Simulation summary

Crystal; Case; Functional; Remark; ¹¹⁵In C_Q [MHz]
a-InGaZnO₄ (cooling rate 270 K/ps); "In atom (bonded to 5 O; 3.45 Å from the defect) at interstitial H (charge +1; as a hydroxyl; nearest metals Ga at 2.3 Å, Ga at 2.5 Å, In at 3.2 Å, Ga at 3.4 Å and In at 3.5 Å)"; LAK on r2SCAN geometries; "such values missed their lab check, which had only other elements; a learned potential made the glass; includes a lasting rearrangement of the glass"; 72